Calculated properties

[B2GP-PLYP-D3(BJ)//ωB97X-D3(BJ)] electron-induced cleavage of a free Rh(CO)₂(NO) molecule into neutral Rh(CO)(NO), the CO⁺ fragment ion and 2 outgoing electrons (remark: not checked against measurements): 0 K thermochemical limit for the reaction = 15.06 eV
[r2SCAN meta-GGA] low-density a-InGaZnO₄ (ρ = 5.53 g/cm³), Zn atom (bonded to 5 O; 3.07 Å from the defect) at interstitial H (charge -1; as a hydroxyl; nearest metals Zn at 2.3 Å, Zn at 2.4 Å, Ga at 3.0 Å, In at 3.0 Å and Zn at 3.0 Å) (remark: such values missed their lab check; a learned potential made the glass; metals trap two of the electrons, and in HSE06 such forms are almost never as stable as charge +1; includes a lasting rearrangement of the glass): ⁶⁷Zn quadrupolar coupling constant C_Q = 21.9 MHz, asymmetry parameter of the nuclear quadrupole interaction = 0.57
[B3LYP-D4/C-PCM] second transition state in the aqueous cleavage of the Si-O bond of Si(NH2)2(OH)-OSiH3 (a cluster model of silicon oxynitride) by OH⁻, 3 further explicit waters, etchant at 1 mol/L, associative path; at this point: Si-O breaks: Si-O bond distance (bond to the leaving group) = 2.341 angstrom, unsigned wavenumber of the imaginary mode = 165 cm⁻¹
[HSE06 on r²SCAN geometries] amorphous In-Zn oxide (In:Zn = 2:1), O atom (bonded to 3 In and 1 Zn; 3.18 Å from the defect) at an O vacancy (charge +2; the missing O was bonded to 3 In; nearest metals In at 2.2 Å, In at 2.2 Å, In at 2.8 Å, In at 3.3 Å and In at 3.6 Å) (remark: such values missed their lab check; a learned potential made the glass; includes a lasting rearrangement of the glass): ¹⁷O C_Q = -2.07 MHz
[RPBE on rescaled r²SCAN geometries] Mo₃Si (Pm-3n, cubic), neutral vacancy on the silicon sublattice (VSi), Si chemical potential set to that of the pure element (remark: not checked against measurements): E_f = 3.50 eV
[HSE06 hybrid DFT] W substituting for Ga, with H added, near the a-HfO₂/a-InGaZnO₄ interface, in the amorphous InGaZnO₄, 2.8 Å away from interface 1 (remark: one site in one model; binding against interstitial H probably comes from the glass's unlike sites, not an attraction; includes a wider rearrangement of the stack; an unsure charge correction; not checked against measurements): binding energy (positive if bound) relative to interstitial H 5.8 Å into the amorphous InGaZnO₄, Fermi level at mid-gap of amorphous InGaZnO₄ = 0.51 eV
[CCSD(T)//ωB97X-D3(BJ)] gaseous SnCl2(C2H4), name: dichloro(ethylene)tin (remark: not checked against measurements): ionization energy without geometry relaxation = 9.58 eV, ionization energy (adiabatic) = 9.04 eV, vertical first electron affinity = 0.60 eV, adiabatic electron affinity for forming the anion as weakly bound fragments = 1.44 eV, anion VDE (anion is a weakly bound complex of fragments) = 1.84 eV
[PBE0-D3(BJ)//ωB97X-D3(BJ)] gas-phase dissociative electron attachment e⁻ + Ir(iPr-amd)(CO) → Ir(CO) + iPr-amd⁻, iPr-amd: N,N'-diisopropylacetamidinato (remark: not checked against measurements): 0 K thermochemical limit for the reaction = 1.87 eV
[HSE06 hybrid DFT] zinc blende GaAs, manganese substitutional on gallium (MnGa): nearest-neighbor Mn-As distance (charge state 0) = 2.48 angstrom, Δr(Mn) from the lattice site, q = 0 = 0.05 angstrom, nearest-neighbor Mn-As distance (charge state -1) = 2.48 angstrom, Δr(Mn) from the lattice site, q = -1 = 0.05 angstrom
[r²SCAN ΔSCF on r²SCAN+rVV10 geometries] bare Si(100), with buckled dimers (p(2×2)), F atom (bonded to Si of the surface; one of 3 alike) of reacted SF6 (split into F3S (on Si) and 3 × F (on Si)), coverage 0.85 per nm² (remark: its lab check passed, but had no case like this; other products may be lower): F 1s core-level binding energy (CLBE, from the surface's pre-adsorption vacuum level, aligned to one measured peak) = 690.50 eV
[r²SCAN ΔSCF on r²SCAN+rVV10 geometries] bare Ir(111) slab, C atom (in C9H15Pt; bonded to 3 H and Pt; C-Pt 2.04 Å; one of 2 alike) of the adsorbed product of the step Pt(MeCp)Me3 → C9H15Pt* + H* (Pt(MeCp)Me3 dissociates at a C-H bond of the ring's methyl), surface coverage 0.98 nm⁻² (remark: not checked against measurements; the product may have lower forms): initial-state part of the C 1s shift (relative to C bonded to 3 H and Pt in gaseous Pt(MeCp)Me3, after adding the adsorbate-free surface's work function) = 2.69 eV
[r²SCAN-D4/SMD//B3LYP-D4] the aqueous oxidation of the Si-Si bond of SiH2-SiH2 in the ring SiH2(SiH2)5 (a cluster model of amorphous silicon) by HO2⁻, 3 further explicit waters, etchant at 1 mol/L, multistep oxidation (remark: this method missed its lab check): overall free-energy barrier ΔG‡ (25 °C, largest climb from the reactants or any earlier minimum) = 34.0 kJ/mol, log10 of the reaction rate per bond in 1/s from the Eyring equation at 25 °C with 1 M etchant = 6.8